First-principles data

Al2SeS [P2/m] by hybrid DFT (HSE06) → mean electron mass 0.92 m_e
Lu$_{3}$Ga$_{2}$Al$_{2}$N$_{7}$ [R3m, No. 160] by DFT (r2SCAN) → mean electron mass 0.33 m_e
Sr$_{2}$Zr$_{3}$O$_{8}$ [C2/m, No. 12], external pressure of 4 GPa by DFT-PBEsol → mean electron mass 1.18 m_e
ordered Tl$_{2}$CTe$_{2.5}$Se$_{0.5}$ [C2, No. 5] by hybrid DFT (HSE06) → mean electron mass 0.61 m_e
KAsHf$_{2}$O$_{6}$ [Amm2, No. 38], external pressure of 3 GPa by DFT-PBEsol → mean electron mass 1.12 m_e
YInPt$_{2}$O$_{7}$ [Imma, No. 74] by hybrid DFT (HSE06) → mean electron mass 1.52 m_e
ordered MgS$_{0.25}$Se$_{0.75}$ [Amm2, No. 38] by mTASK (remark: doubtful) → mean electron mass 0.41 m_e
C$_{6}$H$_{22}$Br$_{4}$N$_{2}$Sn [P-1, No. 2] by PBEsol+D3(BJ) → mean electron mass 0.96 m_e